Computed values

formula & case & method & remark & absolute IR intensity A per cell (E-field perpendicular to the surface) [km/mol] \\
\hline
alpha-cristobalite SiO2 (101) surface carrying 4.9 × 10¹⁴ single silanols/cm² & band of the O-H stretch of OH bonded to Hf (the 2nd highest in wavenumber of 3 such; one mode per cell) at the reacting site before the step Hf-O-H* + SiCl4 → Hf-O-SiCl3* + HCl (earlier: HfCl4 binds at O-H and loses Cl as HCl, then H2O replaces the grafted group's Cl with OH, releasing HCl (three times)), cell area 1.6 nm² & rev-vdW-DF2 & not checked against measurements & 0.6 \\
clean Si(001)-2×1 & band of the bend of SiH bonded to two Cl and Ge (the lower in wavenumber of 2 such; one mode per cell) at the reacting site after the step SiH2Cl2(g) → SiHCl2* + H* (at neighbouring atoms of two dimers in one row (bare Ge and bare Ge)), 2.4 nm² cell & PBEsol & not checked against measurements; the product may have lower forms & 61 \\